Calculated properties

With optB86b-vdW on r2SCAN geometries, we obtain for Sn diffusion via vacancies in AlIr [No. 221] (starting from Sn on Ir's site and a vacancy of Ir, whose lowest pair has Sn moved to Al's site) (remark: not checked against measurements; a lower resting form in this method isn't counted; activation energies built on it missed their lab check) an Em (3D) of 3.73 eV and a highest saddle-point energy for solute jumps, relative to the most stable solute–vacancy pair of 3.73 eV.

Calculations on diffusion of the Si vacancy along the coincidence interface of Si-terminated NiSi2(111) with O-terminated α-quartz SiO2(0001) (matched at 7:4 surface cells, rotated by 19.1°, SiO2 strained by 2.4% and 2.4%) with RPBE (remark: the same calculation in r2SCAN missed its lab check; an idealized interface) yield a migration barrier along [-101] of 1.51 eV, a migration barrier along [1-21] of 1.51 eV, a migration barrier along the easiest direction, referenced to bulk of 0.31 eV and a migration barrier in the easiest direction minus the bulk's, plus the segregation energy of 0.17 eV.

With r²SCAN, we obtain for Ca diffusion via vacancies in molybdenum disilicide [No. 139] (on Si's site, paired with a vacancy of Si) (remark: not checked against measurements; activation energies built on it missed their lab check) a migration energy in the (001) plane of 1.32 eV, an upper bound on the 3D migration barrier of 2.28 eV and a highest saddle-point energy for solute jumps, relative to the most stable solute–vacancy pair of 0.45 eV.

Calculations on Sc diffusion via vacancies in AlOs [No. 221] (on Al's site, paired with a vacancy of Al) with PBEsol on r2SCAN geometries (remark: not checked against measurements; an upper bound; activation energies built on it missed their lab check) yield an Em (3D) of 4.04 eV and a highest saddle-point energy for solute jumps, relative to the most stable solute–vacancy pair of 3.89 eV.

Calculations on Au diffusion via vacancies in AlSc [No. 221] (on Sc's site, paired with a vacancy of Sc) with optB86b-vdW on r2SCAN geometries (remark: not checked against measurements; the whole cell distorts, so it may depend on the cell's size; an upper bound; activation energies built on it missed their lab check) yield an Em (3D) of 1.18 eV and a highest saddle-point energy for solute jumps, relative to the most stable solute–vacancy pair of 0.75 eV.

With PBEsol on r2SCAN geometries, we obtain for Ag migration by the vacancy mechanism in Mo2C [Pbcn] (on Mo's site, paired with a vacancy of Mo, axes a < c < b) (remark: not checked against measurements; activation energies built on it missed their lab check) an Em (3D) of 3.06 eV and a highest saddle-point energy for solute jumps, relative to the most stable solute–vacancy pair of 1.34 eV.

With r²SCAN, we obtain for diffusion of the N self-interstitial along the Σ13 (510)[001] symmetric tilt grain boundary in rock-salt TiN (remark: not checked against measurements) a migration barrier along [001] of 1.10 eV.

Calculations on interstitial Cd diffusion in zirconium disilicide [No. 63] (axes c < a < b) with RPBE on r2SCAN geometries (remark: not checked against measurements) yield a migration energy along [001] of 1.02 eV, a migration energy in the (010) plane of 1.06 eV, an upper bound on the 3D migration barrier of 3.14 eV and a dissolution energy of Cd at the rate-limiting saddle point (reference: bulk cadmium) of 4.85 eV.

With optB86b-vdW on r2SCAN geometries, we obtain for Os diffusion via vacancies in ditantalum nitride [No. 162] (on Ta's site, paired with a vacancy of Ta) (remark: not checked against measurements; activation energies built on it missed their lab check) a migration energy in the (001) plane of 3.32 eV, an upper bound on the 3D migration barrier of 3.68 eV and a highest saddle-point energy for solute jumps, relative to the most stable solute–vacancy pair of 3.29 eV.

With PBEsol on r2SCAN geometries, we obtain for Sc diffusion via vacancies in hafnium [No. 194] (on Hf's site, paired with a vacancy of Hf) (remark: not checked against measurements) an Em (3D) of 0.95 eV, a highest saddle-point energy for solute jumps, relative to the most stable solute–vacancy pair of 0.76 eV and an Eb(solute–vacancy), with Eb > 0 for attraction of 0.00 eV.

Calculations on Au diffusion via vacancies in molybdenum monocarbide [No. 187] (on Mo's site, paired with a vacancy of Mo) with r²SCAN (remark: not checked against measurements; activation energies built on it missed their lab check) yield a migration energy in the (001) plane of 3.63 eV, an upper bound on the 3D migration barrier of 4.07 eV and a highest saddle-point energy for solute jumps, relative to the most stable solute–vacancy pair of 2.97 eV.

With r²SCAN, we obtain for Ge migration by the vacancy mechanism in ZrN [Fm-3m] (on N's site, paired with a vacancy of N) (remark: not checked against measurements; activation energies built on it missed their lab check) an Em (3D) of 3.39 eV and a highest saddle-point energy for solute jumps, relative to the most stable solute–vacancy pair of 3.39 eV.

Calculations on Ag migration by the interstitial mechanism in rhombohedral LaAlO3 [R-3c] (path: the lowest for long-range travel, charge +1) with HSE (remark: not checked against measurements) yield a diffusion barrier of 1.34 eV.

With RPBE on r2SCAN geometries, we obtain for Cu migration by the vacancy mechanism in NbAl3 [I4/mmm] (on Al's site, paired with a vacancy of Al) (remark: not checked against measurements; activation energies built on it missed their lab check) a migration energy in the (001) plane of 1.38 eV, an upper bound on the 3D migration barrier of 1.41 eV and a highest saddle-point energy for solute jumps, relative to the most stable solute–vacancy pair of 1.38 eV.

With r²SCAN, we obtain for Zn diffusion via vacancies in tungsten [No. 223] (on W's site, paired with a vacancy of W) (remark: not checked against measurements) an Em (3D) of 3.07 eV, a highest saddle-point energy for solute jumps, relative to the most stable solute–vacancy pair of 1.50 eV and an Eb(solute–vacancy), with Eb > 0 for attraction of 0.22 eV.

With r²SCAN, we obtain for Ru diffusion via vacancies in rhodium aluminide [No. 221] (on Rh's site, paired with a vacancy of Rh) (remark: not checked against measurements; activation energies built on it missed their lab check) an Em (3D) of 4.18 eV and a highest saddle-point energy for solute jumps, relative to the most stable solute–vacancy pair of 4.18 eV.

With RPBE on r2SCAN geometries, we obtain for Y diffusion via vacancies in gold [No. 225] (on Au's site, paired with a vacancy of Au) (remark: not checked against measurements) an Em (3D) of 0.58 eV, a highest saddle-point energy for solute jumps, relative to the most stable solute–vacancy pair of 0.58 eV and an Eb(solute–vacancy), with Eb > 0 for attraction of 0.03 eV.

With r²SCAN, we obtain for Hf migration by the interstitial mechanism in WN [Pm-3m] (remark: not checked against measurements; a lower path may be missing) an Em (3D) of 6.30 eV and a dissolution energy of Hf at the rate-limiting saddle point (reference: bulk hafnium) of 5.03 eV.

With PBEsol on r2SCAN geometries, we obtain for La diffusion via vacancies in cobalt disilicide [No. 225] (on Si's site, paired with a vacancy of Si) (remark: not checked against measurements; a structure wasn't relaxed in its final electronic state; an upper bound; activation energies built on it missed their lab check) an Em (3D) of 3.76 eV.

With r²SCAN, we obtain for interstitial Zr diffusion in hexagonal lanthanum oxide [No. 164] (path: the lowest for long-range travel within one plane, charge +2) (remark: not checked against measurements) a diffusion barrier of 2.15 eV.

With PBEsol on r2SCAN geometries, we obtain for Sb diffusion via vacancies in scandium trialuminide [No. 221] (on Al's site, paired with a vacancy of Al) (remark: not checked against measurements; activation energies built on it missed their lab check) an Em (3D) of 1.15 eV and a highest saddle-point energy for solute jumps, relative to the most stable solute–vacancy pair of 0.99 eV.

Calculations on interstitial Na diffusion in tantalum diboride [No. 191] with RPBE on r2SCAN geometries (remark: not checked against measurements) yield a migration energy in the (001) plane of 1.49 eV, an Em (3D) of 1.97 eV, a dissolution energy of Na at the rate-limiting saddle point (reference: bulk sodium) of 12.92 eV, an energy of the true interstitial relative to the lowest-energy configuration, in which it occupies a host site of 1.36 eV and a diffusion barrier between interstitial sites, excluding paths that rest on a host atom's site of 0.13 eV.

With r²SCAN, we obtain for Mn migration by the vacancy mechanism in HfC [Fm-3m] (on C's site, paired with a vacancy of C) (remark: not checked against measurements; activation energies built on it missed their lab check) an Em (3D) of 2.75 eV and a highest saddle-point energy for solute jumps, relative to the most stable solute–vacancy pair of 0.30 eV.

With RPBE on r2SCAN geometries, we obtain for Y diffusion via vacancies in ruthenium [No. 194] (on Ru's site, paired with a vacancy of Ru) (remark: not checked against measurements) a migration energy in the (001) plane of 2.16 eV, an upper bound on the 3D migration barrier of 2.18 eV and an Eb(solute–vacancy), with Eb > 0 for attraction of 0.88 eV.